Simulation summary

1. solid C18H54AsN3Si6 (SMILES C[Si](C)(C)N([As](N([Si](C)(C)C)[Si](C)(C)C)N([Si](C)(C)C)[Si](C)(C)C)[Si](C)(C)C), molecular crystal, space group P21/c, 4 formula units per primitive cell, an ordered model of a disordered crystal: rev-vdW-DF2 (remark: this method missed its lab check on differences between like compounds; this functional's sublimation energies depend on the pseudopotentials) sublimation energy excluding zero-point and thermal contributions 137.0 kJ mol⁻¹, latent heat of sublimation at 298 K, estimated by subtracting 2RT from the static energy 132.1 kJ mol⁻¹, E_coh (relative to isolated molecules at the in-crystal geometry) 142.2 kJ mol⁻¹, intramolecular energy change on going from the crystal conformation to the relaxed gas-phase conformation -5.2 kJ mol⁻¹
2. solid Zr(C17H29)(C7H7) (C17H29 has SMILES CC(C)(C)c1cc(C(C)(C)C)[c-](C(C)(C)C)c1, C7H7 has SMILES C1=CC=C[CH-]C=C1), molecular crystal, space group P21/c, 4 formula units per primitive cell: PBE0-D4//rev-vdW-DF2 (remark: the same calculation in rev-vdW-DF2 missed its lab check on differences between like compounds) sublimation energy excluding zero-point and thermal contributions 104.7 kJ mol⁻¹, latent heat of sublimation at 298 K, estimated by subtracting 2RT from the static energy 99.7 kJ mol⁻¹, D4 London dispersion contribution to the sublimation energy (no vibrations) 128.3 kJ mol⁻¹
3. solid Sm(diglyme)(hfac)3, molecular crystal, space group P21/c, 4 formula units per primitive cell, an ordered model of a disordered crystal: r2SCAN-D4//rev-vdW-DF2 (remark: the same calculation in rev-vdW-DF2 missed its lab check on differences between like compounds) sublimation energy excluding zero-point and thermal contributions 149.8 kJ mol⁻¹, latent heat of sublimation at 298 K, estimated by subtracting 2RT from the static energy 144.9 kJ mol⁻¹, D4 London dispersion contribution to the sublimation energy (no vibrations) 88.4 kJ mol⁻¹
4. solid Re(C7H11)(CO)3 (C7H11 has SMILES C=C(C)[CH-]C(=C)C), molecular crystal, space group P21/m, 2 formula units per primitive cell, hypothetical packing copied from the Mn analogue: r2SCAN+rVV10//rev-vdW-DF2 (remark: the same calculation in rev-vdW-DF2 missed its lab check on differences between like compounds) sublimation energy excluding zero-point and thermal contributions 104.8 kJ mol⁻¹, ΔH_subl at T = 298 K 99.7 kJ mol⁻¹
5. sublimation In2(C4H11OSi)2(CH2SiMe3)4(s) → In2(C4H11OSi)2(CH2SiMe3)4(g) (C4H11OSi has SMILES C[Si](C)(C)C[O-], CH2SiMe3 has SMILES C[Si](C)(C)[CH2-]), molecular crystal, space group P-1, 2 formula units per primitive cell, hypothetical packing copied from the Ga analogue: rev-vdW-DF2 (remark: this method missed its lab check on differences between like compounds; this functional's sublimation energies depend on the pseudopotentials) sublimation energy excluding zero-point and thermal contributions 170.9 kJ mol⁻¹, ΔH_subl at T = 298 K 167.3 kJ mol⁻¹, E_coh (relative to isolated molecules at the in-crystal geometry) 183.8 kJ mol⁻¹, intramolecular energy change on going from the crystal conformation to the relaxed gas-phase conformation -12.9 kJ mol⁻¹
6. solid Co(hfac)2(H2O)2, molecular crystal, space group C2/c, 2 formula units per primitive cell: r2SCAN+rVV10//rev-vdW-DF2 (remark: the same calculation in rev-vdW-DF2 missed its lab check on differences between like compounds; the crystal has an imaginary mode) sublimation energy excluding zero-point and thermal contributions 203.1 kJ mol⁻¹, ΔH_subl at T = 298 K 196.9 kJ mol⁻¹
7. solid Co(C9H21Si2)2 (C9H21Si2 has SMILES C[Si](C)(C)C=C[CH-][Si](C)(C)C), molecular crystal, space group P21/c, 4 formula units per primitive cell: rev-vdW-DF2 (remark: this method missed its lab check on differences between like compounds; this functional's sublimation energies depend on the pseudopotentials) sublimation energy excluding zero-point and thermal contributions 127.2 kJ mol⁻¹, latent heat of sublimation at 298 K, estimated by subtracting 2RT from the static energy 122.2 kJ mol⁻¹, E_coh (relative to isolated molecules at the in-crystal geometry) 131.7 kJ mol⁻¹, intramolecular energy change on going from the crystal conformation to the relaxed gas-phase conformation -4.5 kJ mol⁻¹
8. sublimation Ga2(C5H9O2)2(C4H9)4(s) → Ga2(C5H9O2)2(C4H9)4(g) (C5H9O2 has SMILES [O-]CC1CCCO1, C4H9 has SMILES [CH2-]C(C)C), molecular crystal, space group P-1, 1 formula unit per primitive cell, hypothetical packing copied from the Al analogue: rev-vdW-DF2 (remark: this method missed its lab check on differences between like compounds; this functional's sublimation energies depend on the pseudopotentials) sublimation energy excluding zero-point and thermal contributions 169.8 kJ mol⁻¹, ΔH_subl at T = 298 K 167.2 kJ mol⁻¹, E_coh (relative to isolated molecules at the in-crystal geometry) 175.4 kJ mol⁻¹, intramolecular energy change on going from the crystal conformation to the relaxed gas-phase conformation -5.5 kJ mol⁻¹
9. the sublimation 1/2 Ga2(C2H6NO)2(Et)4(s) → GaC6H16NO(g) (C2H6NO has SMILES NCC[O-]), molecular crystal, space group P21/c, 2 formula units per primitive cell, hypothetical packing copied from the Al analogue: r2SCAN-D4//rev-vdW-DF2 (remark: the same calculation in rev-vdW-DF2 missed its lab check on differences between like compounds; the molecule's bonding changes as it leaves the crystal) sublimation energy excluding zero-point and thermal contributions 116.8 kJ mol⁻¹, ΔH_subl at T = 298 K 112.6 kJ mol⁻¹
10. solid Mg(C7H19Si2)2(C4H10O) (C7H19Si2 has SMILES C[Si](C)(C)[CH-][Si](C)(C)C, C4H10O has SMILES CCOCC), molecular crystal, space group C2221, 2 formula units per primitive cell: PBE0-D4//rev-vdW-DF2 (remark: the same calculation in rev-vdW-DF2 missed its lab check on differences between like compounds) sublimation energy excluding zero-point and thermal contributions 132.6 kJ mol⁻¹, latent heat of sublimation at 298 K, estimated by subtracting 2RT from the static energy 127.6 kJ mol⁻¹, D4 London dispersion contribution to the sublimation energy (no vibrations) 140.2 kJ mol⁻¹
11. sublimation 1/2 Ga2(C4H7O3)2(Me)4(s) → GaC6H13O3(g) (C4H7O3 has SMILES COC(=O)C(C)[O-]), molecular crystal, space group P21, 2 formula units per primitive cell: r2SCAN-D4//rev-vdW-DF2 (remark: the same calculation in rev-vdW-DF2 missed its lab check on differences between like compounds) sublimation energy excluding zero-point and thermal contributions 118.1 kJ mol⁻¹, ΔH_subl at T = 298 K 112.0 kJ mol⁻¹
12. solid Os(C14H20Si2) (C14H20Si2 has SMILES C[Si](C)(c1ccc[cH-]1)[Si](C)(C)[c-]1cccc1), molecular crystal, space group P21/c, 4 formula units per primitive cell: rev-vdW-DF2 (remark: this method missed its lab check on differences between like compounds; this functional's sublimation energies depend on the pseudopotentials) sublimation energy excluding zero-point and thermal contributions 118.2 kJ mol⁻¹, latent heat of sublimation at 298 K, estimated by subtracting 2RT from the static energy 113.2 kJ mol⁻¹, E_coh (relative to isolated molecules at the in-crystal geometry) 122.3 kJ mol⁻¹, intramolecular energy change on going from the crystal conformation to the relaxed gas-phase conformation -4.1 kJ mol⁻¹
13. the sublimation Ga2(CH2SiMe3)4(OiPr)2(s) → Ga2(CH2SiMe3)4(OiPr)2(g) (CH2SiMe3 has SMILES C[Si](C)(C)[CH2-]), molecular crystal, space group P-1, 2 formula units per primitive cell, hypothetical packing copied from the In analogue: r2SCAN+rVV10//rev-vdW-DF2 (remark: the same calculation in rev-vdW-DF2 missed its lab check on differences between like compounds) sublimation energy excluding zero-point and thermal contributions 159.2 kJ mol⁻¹, latent heat of sublimation at 298 K, estimated by subtracting 2RT from the static energy 154.2 kJ mol⁻¹
14. solid Fe(C14H15)(C5Me5) (C14H15 has SMILES Cc1c2c(c(C)[c-]3cccc13)CCC2), molecular crystal, space group P-1, 2 formula units per primitive cell: r2SCAN-D4//rev-vdW-DF2 (remark: the same calculation in rev-vdW-DF2 missed its lab check on differences between like compounds) sublimation energy excluding zero-point and thermal contributions 121.0 kJ mol⁻¹, ΔH_subl at T = 298 K 116.4 kJ mol⁻¹, D4 London dispersion contribution to the sublimation energy (no vibrations) 85.2 kJ mol⁻¹
15. Cu₄(O₂CCF₃)₄ sublimation to CuC₂F₃O₂ vapor (per 1/4 mol of Cu₄(O₂CCF₃)₄), molecular crystal, space group P21/c, 4 formula units per primitive cell, an ordered model of a disordered crystal: r2SCAN+rVV10//rev-vdW-DF2 (remark: the same calculation in rev-vdW-DF2 missed its lab check on differences between like compounds) sublimation energy excluding zero-point and thermal contributions 292.7 kJ mol⁻¹, latent heat of sublimation at 298 K, estimated by subtracting 2RT from the static energy 287.7 kJ mol⁻¹
16. sublimation 1/2 Zn2(C9H18NO)2(Et)2(s) → ZnC11H23NO(g) (C9H18NO has SMILES CC1(C)CCCC(C)(C)N1[O-]), molecular crystal, space group P-1, 1 formula unit per primitive cell, an ordered model of a disordered crystal: rev-vdW-DF2 (remark: this method missed its lab check on differences between like compounds; this functional's sublimation energies depend on the pseudopotentials) sublimation energy excluding zero-point and thermal contributions 124.9 kJ mol⁻¹, ΔH_subl at T = 298 K 121.6 kJ mol⁻¹